Within HSE06 ΔSCF on r2SCAN+rVV10 geometries, a surface Zn atom (bonded to 4 O, and to F of the adsorbate; 1.1 Å below the adsorbate-free surface's top heavy atom) beside intact adsorbed ClF3 on (0001) face of wurtzite-structure ZnO after hydroxylation, carrying 5.6 OH bridges per nm² (areal coverage of 0.92 per square nanometer) (remark: its lab check passed, but had no case like this; the slab has an unscreened polarization field; partly dissociated, with a bond stretched by over 18%; the slab's own field lowers the top's lines by roughly 0.2 eV against the substrate's; its calibration, in a metal, may not carry over; at best metastable, as a reacted form is lower; a bond of the surface opens) is found to have a Zn 2p3/2 binding energy (referenced to the vacuum level of the adsorbate-free surface, calibrated to one measured line) of 1024.37 eV.